Sr2FeNbO6 (P4/mmm)
functional: r2SCAN meta-GGA
remark: not the ground state
density of electronic states g(E) within roughly 0.2 eV on either side of the Fermi level: 0.123 states/eV per atom
spin polarisation near the Fermi level: -40.52 %
largest atomic spin magnetic moment: 3.796 μ_B

Ga2B3N3As2 (Cm), on the lattice of Ga2B3N3P2
functional: DFT (PBE)
hole effective mass (harmonic mean over directions): 0.308 m_0